Simulation summary

LAK on r²SCAN geometries run on amorphous InGaZnO4 cooled from the melt at 3 K/ps, O atom (bonded to 1 In and 2 Ga; 3.21 Å from the defect) at interstitial H (charge -1; as H on metal; nearest metals In at 1.9 Å, Zn at 1.9 Å, Zn at 2.5 Å, In at 3.2 Å and In at 3.3 Å) (remark: such values missed their lab check; a learned potential made the glass; usually not the lowest form at this charge; includes a lasting rearrangement of the glass) finished: electric quadrupole coupling constant C_Q of the O-17 nucleus = 1.96 MHz
r²SCAN with semicore states run on amorphous mixed oxide of indium, gallium and zinc in the atomic proportions 2:1:1, O atom (bonded to 1 In and 2 Ga at 1.86 to 2.05 Å), melt-quench model no. 7, without defects (remark: such values missed their lab check; a learned potential made the glass) finished: electric quadrupole coupling constant C_Q of the O-17 nucleus = 6.51 MHz